First-principles data

An In atom (bonded to 5 O; 4.00 Å from the defect) at interstitial H (charge -1; as H on metal; nearest metals In at 1.8 Å, Zn at 2.0 Å, Zn at 2.5 Å, Ga at 3.2 Å and Zn at 3.2 Å) in a-InGaZnO₄ cooled at a rate of 270 × 10¹² K/s was studied in r²SCAN (remark: not checked against measurements; a learned potential made the glass; usually not the lowest form at this charge; includes a lasting rearrangement of the glass; without the cell's charged background, about 0.2 eV higher per unit of positive charge; with the core hole its sign may differ), where its In 1s binding energy shift in the initial-state approximation, relative to the In mean in the pristine film equals -0.40 eV and its initial-state In 1s core-level binding energy shift relative to the same atom in the defect-free structure equals -0.09 eV.